r2SCAN run on zinc-blende ZnSe (F-43m), Au-on-Zn substitution, minimum-energy configuration at every charge state (remark: one charge would lose its carrier to a band; not checked against measurements) finished: donor level (1+/0) above Ev = 0.00 eV, pressure coefficient of the (+1/0) transition level relative to the valence band maximum = -9 meV/GPa, linear pressure coefficient of E_CBM − ε(+1/0) = 75 meV/GPa
RPBE//rev-vdW-DF2 run on CO/Ni2Al3(10-11) adlayer system with Al termination, A = 1.21 nm² (remark: not checked against measurements; a forced packing, past saturation) finished: average E_ads at 13.2 adsorbates/nm², negative for exothermic adsorption = -0.13 eV
r2SCAN run on C (Fd-3m), C-site Al impurity at the 30-degree Shockley partial dislocation, Burgers vector 1/6⟨112⟩, line along ⟨110⟩, glide plane (111), core structure: glide set, with its core atoms paired along the line, one defect per 10.1 Å of line (remark: this method missed its lab check in Si) finished: binding energy to the dislocation in charge state -1 (positive = attractive) = 2.35 eV, binding energy to the dislocation in charge state +1 (positive = attractive) = 2.85 eV, binding energy to the dislocation in charge state 0 (positive = attractive) = 2.64 eV
RPBE//rev-vdW-DF2 run on the reaction Rh(CH3C(O)CHC(CH2)O)(CO)2* → Rh(CO)2* + CH3C(O)CHC(CH2)O* on Rh(100) finished: forward barrier Ea,fwd, referenced to the adsorbed reactant = 0.38 eV
PBEsol run on TiN (Fm-3m), randomly placed Cu atoms on Ti sites, 12.0 per 100 lattice sites, or 24% of the Ti sites finished: typical Cu–Cu NN distance = 2.69 Å, typical separation of Cu from its nearest Ti neighbour = 2.71 Å, typical separation of Cu from its nearest N neighbour = 1.98 Å, typical Ti–Ti NN distance = 2.93 Å, typical separation of Ti from its nearest N neighbour = 2.02 Å, typical N–N NN distance = 2.83 Å
harmonic transition-state theory on optB88-vdW//rev-vdW-DF2 run on reaction H2* → 2 H* on Si-terminated PtSi(011) (axes b < a < c) precovered with 6.3 Cl per nm², A = 1.58 nm² (remark: the same calculation in rev-vdW-DF2 missed its lab check on clean surfaces' barriers; the surface itself rearranges) finished: log₁₀ of the forward rate constant kf (s⁻¹) at 200 °C = 2.1, log₁₀ of the forward rate constant kf (s⁻¹) at 300 °C = 3.3, log₁₀ of the forward rate constant kf (s⁻¹) at 400 °C = 4.2, 300 °C reverse rate constant per site at unit coverages, log10(k/s⁻¹) = 7.6, log10 of the reactive sticking probability at 300 °C, assuming no blocking by the layer = -7.6
PBEsol run on OH-terminated amorphous InGaZnO4 (6.9 OH nm⁻²), band of the bend of OH bonded to Ga and In (mixed with the Si-O stretch of O bonded to Ga and Si; the higher in wavenumber of 2 such; one mode per cell) at the reacting site after the step O-SiH2(NHtBu)* + H2O → O-SiH2(OH)* + tBuNH2 (earlier: SiH2(NHtBu)2 binds at O-H and loses NHtBu as tBuNH2), simulation cell of 1.2 nm² (remark: not checked against measurements; one small patch, and a learned potential made the glass; the product may have lower forms) finished: infrared intensity per cell for polarization perpendicular to the surface = 16 km/mol
optB88-vdW//rev-vdW-DF2 run on SiH2OH* → SiH2* + OH* on the Mo/Si-terminated tetragonal MoSi2(110) surface (remark: not checked against measurements) finished: energy change of the surface reaction, each species adsorbed on its own = -0.03 eV
r²SCAN+rVV10 run on OH-terminated amorphous SiO2 (4.1 OH nm⁻²), band of the Si-O stretch of OH bonded to Si (mixed with the Si-O stretch of O bonded to Hf and Si; 2 modes per cell) at the reacting site after the step O-H* + O-Hf(C5H5)(NMe2)2* → (O)2Hf(C5H5)(NMe2)* + HNMe2 (earlier: HfCp(NMe2)3 binds at O-H and loses NMe2 as HNMe2), simulation cell of 1.5 nm² (remark: not checked against measurements; one small patch, and a learned potential made the glass; the product may have lower forms) finished: infrared intensity per cell for polarization perpendicular to the surface = 4.7 km/mol
r2SCAN run on amorphous In-Zn oxide (In:Zn = 1:5), Zn atom (bonded to 4 O; 3.66 Å from the defect) at interstitial H (charge -1; as H on metal; nearest metals Zn at 1.6 Å, Zn at 1.7 Å, Zn at 2.9 Å, Zn at 3.2 Å and Zn at 3.2 Å) (remark: such values missed their lab check; a learned potential made the glass; usually not the lowest form at this charge; includes a lasting rearrangement of the glass) finished: ⁶⁷Zn C_Q = 16.5 MHz, quadrupole asymmetry parameter η = 0.58
DD-PBE0 on HSE06 geometries run on HfSiO4 (I41/amd), Co on Hf's site, charge -1, spin 2, about C2v symmetry, nucleus: O with 1 Si at 1.63 Å, 1 Co at 2.03 Å and 1 Hf at 2.23 Å, 2.03 Å from the atom with the most spin, mean of 2 alike (remark: the sign means little, as η is near 1) finished: eQV_zz/h at the ¹⁷O nucleus = 3.18 MHz
r2SCAN run on ScAl (Pm-3m), dissolved Ru, rich limits set by the pure elements or spontaneous vacancies, ignoring other compounds (remark: this method missed its lab check; this route is in doubt) finished: Sc-rich equilibrium activation enthalpy of diffusion via V_Al, with its most stable site as the zero of energy = 3.24 eV, equilibrium Ea for Al-vacancy-assisted diffusion from the ground-state site, Al-rich = 4.22 eV